## hcp Ru(0001) / B20 CoSi(001) junction, written bottom/top, 15:5 surface unit cells matched, mismatch strain up to 1.2%, each crystal twisted by 3° from the previous one (close-packed rows)
r2SCAN + Landauer transport results
remark: this method missed its lab check on sharp joins of pure metals; an idealized interface; sensitive to the cell, as the crystal has few channels
resistance–area product (RA): 26.1 fΩ m²
mean electron reflection probability for incidence from the lower Ru: 98.3 %
mean electron reflection probability for incidence from the upper CoSi: 55.0 %
ballistic Landauer conductance per unit area: 0.02938 ×10¹⁵ S/m²

## (0001) hcp Ti/(110) bcc Mo heterojunction, bottom-to-top order, commensurate at 14:15 surface unit cells, ≤0.7% strain, close-packed directions aligned
r2SCAN + Landauer transport results
remark: this method missed its lab check; an idealized interface; may not be converged
resistance–area product (RA): 2.35 fΩ m²
mean electron reflection probability for incidence from the lower Ti: 58.7 %
mean electron reflectivity seen from the upper Mo: 75.2 %
ballistic Landauer conductance per unit area: 0.2850 ×10¹⁵ S/m²

## twin boundary on the (42-63) plane of hcp Ru
LAK + Landauer transport results
remark: the same calculation in r2SCAN missed its lab check
resistance–area product (RA): 0.785 fΩ m²
average reflection probability R: 55.0 %
ballistic Landauer conductance per unit area: 0.7013 ×10¹⁵ S/m²

## the (32-53) twin boundary in WC-type WC
r2SCAN + Landauer transport results
remark: this method missed its lab check on pure metals' clean boundaries
resistance–area product (RA): 6.92 fΩ m²
average reflection probability R: 65.5 %
ballistic Landauer conductance per unit area: 0.09465 ×10¹⁵ S/m²

## junction of two C54 TiSi<sub>2</sub>(001) slabs with an interlayer of 6.8 boron atoms per nm², layers listed bottom to top, close-packed rows aligned, a < b < c setting
r2SCAN + Landauer transport results
remark: this method missed its lab check on sharp joins of pure metals; an idealized interface; a lower structure may exist
resistance–area product (RA): 2.02 fΩ m²
average reflection probability R: 52.1 %
ballistic Landauer conductance per unit area: 0.2578 ×10¹⁵ S/m²

## Cu(111)/Rh(111) interface between fcc Cu and fcc Rh, written bottom/top, 13:12 surface unit cells matched, mismatch strain up to 1.1%, each crystal twisted by 16° from the previous one (close-packed rows)
PBEsol + Landauer transport results
remark: the same calculation in r2SCAN missed its lab check; an idealized interface
resistance–area product (RA): 0.427 fΩ m²
mean electron reflection probability for incidence from the lower Cu: 18.2 %
mean electron reflectivity seen from the upper Rh: 59.4 %
ballistic Landauer conductance per unit area: 0.9082 ×10¹⁵ S/m²

## Σ11(332)[1-10] symmetric tilt GB in fcc Al
r2SCAN + Landauer transport results
remark: this method missed its lab check
resistance–area product (RA): 0.366 fΩ m²
average reflection probability R: 33.7 %
ballistic Landauer conductance per unit area: 0.9215 ×10¹⁵ S/m²

## Σ51 (117)[1-10] symmetric tilt grain boundary in rock-salt ZrN
PBEsol + Landauer transport results
remark: the same calculation in r2SCAN missed its lab check on pure metals' clean boundaries
resistance–area product (RA): 1.42 fΩ m²
average reflection probability R: 60.3 %
ballistic Landauer conductance per unit area: 0.4243 ×10¹⁵ S/m²

## Σ9 (552)/(-1-12)[1-10] asymmetric tilt grain boundary in bcc W
PBEsol+SOC + Landauer transport results
remark: the same calculation in r2SCAN missed its lab check
resistance–area product (RA): 1.78 fΩ m²
electron reflection coefficient R (mean), (552) side incidence: 57.9 %
electron reflection coefficient R (mean), (-1-12) side incidence: 58.3 %
ballistic Landauer conductance per unit area: 0.3261 ×10¹⁵ S/m²

## C11b WSi2(110) / 4 atomic planes of rock-salt TiN(001) / C11b WSi2(110) junction, stack listed bottom to top, 6:12:6 surface unit cells, maximum strain 2.3%, twist between close-packed rows of successive crystals 3° then 3°
LAK + Landauer transport results
remark: the same calculation in r2SCAN missed its lab check on sharp joins of pure metals; an idealized interface; sensitive to the cell, as the crystal has few channels
resistance–area product (RA): 9.96 fΩ m²
average reflection probability R: 56.1 %
ballistic Landauer conductance per unit area: 0.05629 ×10¹⁵ S/m²

## Σ59 (553)[1-10] symmetric tilt grain boundary in fluorite NiSi2
PBEsol + Landauer transport results
remark: the same calculation in r2SCAN missed its lab check on pure metals' clean boundaries
resistance–area product (RA): 2.99 fΩ m²
average reflection probability R: 64.4 %
ballistic Landauer conductance per unit area: 0.2155 ×10¹⁵ S/m²

## hcp Ru(0001) / AlAu2-terminated P21/m AuAl(101) junction, written bottom/top, 10:2 surface unit cells matched, mismatch strain up to 2.7%, each crystal twisted by 8° from the previous one (close-packed rows)
PBEsol+SOC + Landauer transport results
remark: the same calculation in r2SCAN missed its lab check on sharp joins of pure metals; an idealized interface; may not be converged
resistance–area product (RA): 2.28 fΩ m²
mean electron reflection probability for incidence from the lower Ru: 82.5 %
mean electron reflection probability for incidence from the upper AuAl: 50.3 %
ballistic Landauer conductance per unit area: 0.2906 ×10¹⁵ S/m²